Computed values

When the monoclinic cobalt monogermanide(110) surface (film thickness 7.1 Å) is calculated with DFT (PBE), the surface energy is 1.5 J/m2.